Simulation summary

We ran DFT-LDA on a P-for-Te substitution in tetragonal Sc₂SbTe in P4/mmm (sublattice concentration 1/8) and found that its D(E) averaged from about 0.4 eV below to about 0.4 eV above EF is 0.475 states/eV per atom. We ran HSE06 hybrid DFT on the neutral Pt vacancy in trigonal CaPt₃B in P3̄1m (supercell size: 30 atoms, reference: pure elements) (remark: doubtful: it includes the strain energy of another functional's geometry) and found that its E_f is 2.56 eV.